Calculated properties

r2SCAN+rVV10 gives BaC₂O₂N₂ [R3̄c, no. 167] a crystallographic density Dx of 3.82 g/cm³, an energy above the convex hull of competing phases of -22 meV atom⁻¹ and a cohesive energy of 6.11 eV atom⁻¹.

r2SCAN+rVV10 gives Cs2HgF [C2/m] a crystallographic density Dx of 5.23 g/cm³, an energy above the convex hull of competing phases of 51 meV atom⁻¹, a cohesive energy of 2.32 eV atom⁻¹ and a N(EF) of 0.48 per eV per atom.